Simulation summary

When a Zn atom (bonded to 3 O; 3.90 Å from the defect) at an O vacancy holding one H (charge -1; as H on metal; the missing O was bonded to 2 In and 1 Ga; nearest metals Ga at 1.8 Å, In at 2.2 Å, Zn at 2.7 Å, Ga at 3.0 Å and In at 3.2 Å) in low-density amorphous InGaZnO4 (4.75 g/cm³) is calculated with DFT (r2SCAN) (remark: not checked against measurements; a learned potential made the glass; it may ionize in a larger cell; metals trap two of the electrons, and in HSE06 such forms are almost never as stable as charge +1; without the cell's charged background, about 0.2 eV higher per unit of positive charge; with the core hole its sign may differ), the initial-state Zn 1s binding-energy shift (relative to its element's mean in the defect-free film) is 0.54 eV and the initial-state Zn 1s binding-energy shift (relative to the same atom without the defect) is 0.03 eV. When a Zn atom (bonded to 4 O; 3.16 Å from the defect) at an O vacancy holding one H (charge -1; as H on metal; the missing O was bonded to 1 In, 1 Ga and 1 Zn; nearest metals Ga at 1.6 Å, In at 2.2 Å, Zn at 2.9 Å, In at 3.3 Å and In at 3.5 Å) in non-crystalline In–Ga–Zn oxide with [In]:[Ga]:[Zn] = 5:1:6 is calculated with DFT (r2SCAN) (remark: not checked against measurements; a learned potential made the glass; it may ionize in a larger cell; metals trap two of the electrons, and in HSE06 such forms are almost never as stable as charge +1; without the cell's charged background, about 0.2 eV higher per unit of positive charge; with the core hole its sign may differ), the initial-state Zn 1s binding-energy shift (relative to its element's mean in the defect-free film) is -0.21 eV and the initial-state Zn 1s binding-energy shift (relative to the same atom without the defect) is -0.40 eV.